Calculated properties

When an O atom (bonded to 3 In and 1 Zn; 3.15 Å from the defect) at an O vacancy (charge 0; the missing O was bonded to 3 In and 1 Zn; nearest metals In at 1.6 Å, In at 2.1 Å, In at 2.4 Å, Zn at 2.7 Å and In at 3.7 Å) in a-InZnO (In:Zn = 2:1) is calculated with LAK on r²SCAN geometries (remark: such values missed their lab check; a learned potential made the glass; it may ionize in a larger cell; the sign means little, as η is near 1), the quadrupole coupling C_Q of ¹⁷O is -2.26 MHz.
When an O atom (bonded to 2 Ga and 1 Zn; 2.80 Å from the defect) at an O vacancy holding one H (charge +1; as H on metal; the missing O was bonded to 3 Ga; nearest metals Ga at 1.7 Å, Ga at 2.3 Å, Ga at 2.5 Å, Ga at 2.9 Å and Ga at 3.3 Å) in a-GaZnO (Ga:Zn = 5:1) is calculated with HSE06 on r²SCAN geometries (remark: such values missed their lab check; a learned potential made the glass), the quadrupole coupling C_Q of ¹⁷O is 5.17 MHz.
When an O atom (bonded to 3 Ga; 3.06 Å from the defect) (the higher in coupling of 2 such) at an O vacancy (charge 0; the missing O was bonded to 1 In and 2 Ga; nearest metals In at 1.8 Å, Ga at 1.8 Å, Ga at 3.0 Å, Ga at 3.1 Å and Ga at 3.5 Å) in a-InGaO (In:Ga = 1:5) is calculated with LAK on r²SCAN geometries (remark: such values missed their lab check; a learned potential made the glass), the quadrupole coupling C_Q of ¹⁷O is 4.80 MHz.
We ran HSE06 on r²SCAN geometries on an O atom (bonded to 4 In at 2.23 to 2.30 Å) in amorphous indium gallium zinc oxide with an atomic ratio of In:Ga:Zn = 3:1:1 (quenched sample no. 7, free of defects) (remark: such values missed their lab check; a learned potential made the glass) and found that its quadrupole coupling C_Q of ¹⁷O is 2.73 MHz.
We ran DFT (r2SCAN) on an O atom (of a hydroxyl; neighbours In at 2.16 Å (which has 6 O), In at 2.19 Å (6 O), In at 2.40 Å (4 O); H at 0.970 Å; 0.97 Å from the defect) at interstitial H (charge -1; as a hydroxyl; nearest metals In at 2.5 Å, In at 2.5 Å, In at 2.6 Å, In at 2.8 Å and Ga at 3.0 Å) in a-InGaO (In:Ga = 1:1) (remark: such values missed their lab check; a learned potential made the glass; metals trap two of the electrons, and in HSE06 such forms are almost never as stable as charge +1; includes a lasting rearrangement of the glass) and found that its quadrupole coupling C_Q of ¹⁷O is -5.99 MHz and its field-gradient asymmetry η is 0.22.
When an O atom (bonded to 4 Ga; to 3 Ga without the defect; 3.77 Å from the defect) at interstitial H (charge -1; as H on metal; nearest metals Ga at 1.6 Å, Ga at 1.8 Å, Ga at 2.8 Å, Ga at 2.9 Å and Ga at 3.0 Å) in amorphous Ga2O3 is calculated with DFT (r2SCAN) (remark: such values missed their lab check; a learned potential made the glass; usually not the lowest form at this charge), the quadrupole coupling C_Q of ¹⁷O is -1.67 MHz and the field-gradient asymmetry η is 0.67.
We ran HSE06 on r²SCAN geometries on an O atom (bonded to 2 Ga and 2 Zn; to 1 Ga and 2 Zn without the defect; 3.19 Å from the defect) at an O vacancy with one H 2.5 Å away (charge -1; as H on metal; the missing O was bonded to 1 Ga and 2 Zn; the metals nearest to the vacant site are Ga at 1.6 Å, Zn at 1.7 Å, Zn at 2.2 Å, Ga at 2.9 Å and Ga at 3.3 Å) in amorphous Ga-Zn oxide (Ga:Zn = 1:1) (remark: such values missed their lab check; a learned potential made the glass; metals trap two of the electrons) and found that its quadrupole coupling C_Q of ¹⁷O is -3.16 MHz.
When an O atom (neighbours Ga at 1.86 Å (which has 4 O), Ga at 1.89 Å (4 O), In at 2.17 Å (4 O); 2.4 Å from the defect) at an O vacancy (charge 0; the missing O was bonded to 2 In and 1 Ga; nearest metals In at 1.4 Å, In at 2.3 Å, Ga at 2.4 Å, In at 3.1 Å and Zn at 3.2 Å) in amorphous InGaZnO4 cooled from the melt at 3 K/ps is calculated with LAK on r²SCAN geometries (remark: such values missed their lab check; a learned potential made the glass), the quadrupole coupling C_Q of ¹⁷O is 4.03 MHz and the field-gradient asymmetry η is 0.45.
We ran HSE06 on r²SCAN geometries on an O atom (bonded to 2 In and 1 Zn; 3.97 Å from the defect) at an O vacancy holding two H (charge +2; as one H on metal and a hydroxyl; the missing O was bonded to 1 In and 2 Ga; nearest metals Ga at 1.9 Å, In at 1.9 Å, Ga at 3.1 Å, Ga at 3.2 Å and Ga at 3.6 Å) in amorphous indium gallium zinc oxide with an atomic ratio of In:Ga:Zn = 2:3:1 (remark: such values missed their lab check; a learned potential made the glass; includes a lasting rearrangement of the glass) and found that its quadrupole coupling C_Q of ¹⁷O is 5.19 MHz.
When an O atom (bonded to 2 In and 2 Zn; 2.52 Å from the defect) at an O vacancy with one H 2.4 Å away (charge -1; as H on metal; the missing O was bonded to 2 In and 2 Zn; the metals nearest to the vacant site are In at 1.8 Å, Zn at 2.2 Å, In at 2.4 Å, Zn at 2.4 Å and Zn at 3.5 Å) in a-InZnO (In:Zn = 1:2) is calculated with LAK on r²SCAN geometries (remark: such values missed their lab check; a learned potential made the glass; it may ionize in a larger cell; metals trap two of the electrons, and in HSE06 such forms are almost never as stable as charge +1; the sign means little, as η is near 1), the quadrupole coupling C_Q of ¹⁷O is 2.36 MHz.
When an O atom (bonded to 3 Ga and 1 Zn at 1.95 to 2.02 Å) in amorphous indium gallium zinc oxide with an atomic ratio of In:Ga:Zn = 1:4:1 (quenched sample no. 6, free of defects) is calculated with DFT (r2SCAN) (remark: such values missed their lab check; a learned potential made the glass), the quadrupole coupling C_Q of ¹⁷O is -1.96 MHz and the field-gradient asymmetry η is 0.81.
When an O atom (bonded to 2 In and 2 Ga; 3.74 Å from the defect) at an O vacancy holding one H (charge -1; as H on metal; the missing O was bonded to 1 In and 2 Ga; nearest metals Ga at 1.8 Å, Ga at 2.0 Å, In at 2.4 Å, Ga at 2.8 Å and In at 3.1 Å) in amorphous In-Ga oxide (In:Ga = 2:1) is calculated with LAK on r²SCAN geometries (remark: such values missed their lab check; a learned potential made the glass; it may ionize in a larger cell; metals trap two of the electrons, and in HSE06 such forms are almost never as stable as charge +1; the sign means little, as η is near 1), the quadrupole coupling C_Q of ¹⁷O is -1.42 MHz.
When an O atom (bonded to 4 Zn; 3.55 Å from the defect) at interstitial H (charge +1; as a hydroxyl; nearest metals Zn at 2.5 Å, Ga at 2.5 Å, Zn at 2.5 Å, Zn at 2.6 Å and Zn at 2.7 Å) in amorphous Ga-Zn oxide (Ga:Zn = 1:5) is calculated with DFT (r2SCAN) (remark: such values missed their lab check; a learned potential made the glass), the quadrupole coupling C_Q of ¹⁷O is -2.03 MHz and the field-gradient asymmetry η is 0.62.
When an O atom (bonded to 1 In and 3 Zn; 2.79 Å from the defect) at an O vacancy with one H 4.0 Å away (charge -1; as H on metal; the missing O was bonded to 4 Zn; the metals nearest to the vacant site are In at 1.9 Å, Zn at 2.0 Å, Zn at 2.0 Å, Zn at 2.0 Å and In at 3.2 Å) in a-InZnO (In:Zn = 1:5) is calculated with HSE06 on r²SCAN geometries (remark: such values missed their lab check; a learned potential made the glass; it may ionize in a larger cell; metals trap two of the electrons, and in HSE06 such forms are almost never as stable as charge +1), the quadrupole coupling C_Q of ¹⁷O is -2.30 MHz.
We ran DFT (r2SCAN) on an O atom (bonded to 2 Ga and 1 Zn; 3.02 Å from the defect) at an O vacancy with one H 3.4 Å away (charge +1; as H on metal; the missing O was bonded to 2 Ga and 1 Zn; the metals nearest to the vacant site are Ga at 1.7 Å, Ga at 2.0 Å, Zn at 2.1 Å, Ga at 3.3 Å and Zn at 3.4 Å) in a-GaZnO (Ga:Zn = 2:1) (remark: such values missed their lab check; a learned potential made the glass) and found that its quadrupole coupling C_Q of ¹⁷O is 4.62 MHz and its field-gradient asymmetry η is 0.79.
When an O atom (bonded to 2 Ga and 1 Zn; 3.57 Å from the defect) at interstitial H (charge -1; as a hydroxyl; nearest metals Zn at 2.4 Å, Ga at 2.5 Å, Ga at 2.5 Å, Ga at 2.6 Å and Zn at 3.3 Å) in amorphous indium gallium zinc oxide with an atomic ratio of In:Ga:Zn = 2:1:3 is calculated with DFT (r2SCAN) (remark: such values missed their lab check; a learned potential made the glass; metals trap two of the electrons, and in HSE06 such forms are almost never as stable as charge +1; includes a lasting rearrangement of the glass), the quadrupole coupling C_Q of ¹⁷O is 4.40 MHz and the field-gradient asymmetry η is 0.58.